DFT results

Compound; Space group; Theory; Remark; Result
intermetallic Ag2Au8Al; C2/m; r2SCAN meta-GGA; -; "reflectivity at 450 nm 44 %; reflectivity at 550 nm 75 %; reflectivity at 633 nm 87 %; reflectivity at 650 nm 87 %"
Sr4InO5; I4; r2SCAN meta-GGA; metallic, and in good metals electrons carry most of the heat; "K/G 1.95; longitudinal speed of sound 5.31 km s⁻¹; transverse elastic wave velocity vt 2.93 km s⁻¹; average sound velocity 3.26 km s⁻¹; T_Debye 379 K; minimum lattice thermal conductivity κ_min 0.95 W/m·K"
C10H5F4MnO2; P-1; r2SCAN+rVV10; -; "elastic stiffness C44 9.0 GPa; elastic stiffness C55 2.8 GPa; elastic stiffness C66 3.8 GPa; elastic stiffness C14 -1.6 GPa; elastic stiffness C15 -0.9 GPa; elastic stiffness C16 -0.6 GPa"
intermetallic BaPt4Zn9; I4/mcm; r2SCAN meta-GGA; -; avg. Im ε_inter for λ from 800 to 2500 nm 47